{"compound": "Cs2NaScI6", "space_group": "Fm-3m", "method": "DFT-r2SCAN", "ion-clamped dielectric constant (r²SCAN)": 3.69}